Simulation summary

* InSn3Bi (P21/m), (010) surface, 6.0 Å film: HSE06 density of states within about 0.2 eV of the Fermi level 0.361 states/eV per atom